Computed values

compound	space group	case	theory	remark	result
ZrSc₅N₄	#12	-	r²SCAN with the coupling to phonons	-	r2SCAN electronic specific heat coefficient γ, including any spin-orbit correction 8.13 mJ/(mol K²)
LaMnSbO	P4/nmm	temperature: 300	r2SCAN meta-GGA	without scattering by spins	maximum directional lattice thermal conductivity at 300 K from the Boltzmann transport equation with r2SCAN 7.59 W/m-K; κL (avg., isotopically pure, 300 K, r2SCAN-BTE) 6.26 W/m-K; BTE-calculated LTC along the a axis at 300 K using r2SCAN 7.59 W/m-K; lattice thermal conductivity along the b axis at 300 K (BTE, r2SCAN) 7.59 W/m-K; lattice thermal conductivity along [001] at 300 K obtained by solving the BTE with r2SCAN force constants 3.56 W/m-K
Sn₄Tl₃CsS₆ (30-1)	#4	-	r²SCAN+rVV10	-	surface formation energy 0.35 J m-2
VMg₂O₃	#139	-	r2SCAN meta-GGA	-	volumetric mass density 4.28 g/cm3; energy relative to competing phases 29 meV atom⁻¹; E_coh 5.48 eV atom⁻¹